Computed values

Zn at the coincidence interface of Mo(110) with two sheets of graphene, most stable site, one solute atom per 1.12 nm², matched at 16:22 surface cells, rotated by 6.2°, graphene strained by -0.1% and -2.6% | r²SCAN+rVV10 (remark: an idealized interface, with no sites tried inside the graphene) | nearest Mo neighbour distance from the Zn solute 2.66 Å | nearest C neighbour distance from the Zn solute 3.16 Å | Bader partial charge of the Zn impurity atom -0.15 e | Voronoi volume of the Zn solute 17.0 Å3